Calculated properties

crystal	space group	method	remark	net magnetic moment μ [μ_B/atom]
CaB2C6	P6/mmm	r²SCAN	-	0.00
CoOsO2Cl4	C2/m	r²SCAN	the magnetic order is undecided	0.38
ZrCu2Tl2S4	P4_2/mcm	r2SCAN+rVV10	-	0.00
Zr2PtCu	Fm-3m	r²SCAN	-	0.00